r2SCAN on r2SCAN+rVV10 geometries gives a surface O atom (bonded to Zn and Ga, and to Ga of the adsorbate; 0.6 Å below the adsorbate-free surface's top heavy atom) beside the adsorbed product of the step O-GaMe2* + H2O → O-GaMe(OH)* + CH4 (earlier: GaMe3 binds at O-H and loses Me as CH4) on InGaZnO4 (amorphous, 6.9 surface OH per nm²) (coverage 0.86 per nm²) (remark: one small patch, and a learned potential made the glass; the surface is metastable, as it has a lower form; the product may have lower forms) a ground-state q_Bader(O) of -1.28 e and a Bader charge of O with the core hole (hole charge included) of -0.78 e.
r2SCAN on r2SCAN+rVV10 geometries predicts that a surface O atom (bonded to 3 Ti; accepting an H bond from N; 0.1 Å below the adsorbate-free surface's top heavy atom) beside reacted SiMe2(NMe2)2 (turned into C6H19N2Si (with H from the slab, with no bond to the surface)) on (111)-oriented TiN with O on every N site of the next growth layer and H attached to one of every three such O atoms (coverage 1.08 per nm²) (remark: an idealized termination; other products may be lower; the hole is probably overscreened in this small cell) has a Bader charge of O with the core hole (hole charge included) of -0.83 e.
DFT (r2SCAN) predicts that interstitial H in wurtzite ZnO (charge +1) has a Bader effective charge of an individual O atom at a distance of 1.0 Å from the defect center of -1.27 e, a Bader effective charge of an individual Zn atom at a distance of 2.1 Å from the defect center of 1.22 e, a mean QTAIM charge q(Zn) of 3 atoms 2.5 Å from the centre of the defect of 1.28 e, a mean QTAIM charge q(O) of 3 atoms 2.7 Å from the centre of the defect of -1.27 e, a mean QTAIM charge q(O) of 6 atoms 3.3 Å from the centre of the defect of -1.27 e and a Bader effective charge of an individual Zn atom at a distance of 3.4 Å from the defect center of 1.28 e.
r2SCAN on r2SCAN+rVV10 geometries predicts that a surface O atom (bonded to H and Si, and to Hf of the adsorbate; level with the adsorbate-free surface's top heavy atom) beside the adsorbed product of the step O-HfCl3* + N2H4 → O-HfCl2(NHNH2)* + HCl (earlier: HfCl4 binds at O-H and loses Cl as HCl) on α-cristobalite SiO2 (101) with silanol number αOH = 4.9 nm⁻² (single silanols) (coverage 0.61 per nm²) (remark: the product may have lower forms) has a ground-state q_Bader(O) of -1.47 e and a Bader charge of O with the core hole (hole charge included) of -0.90 e.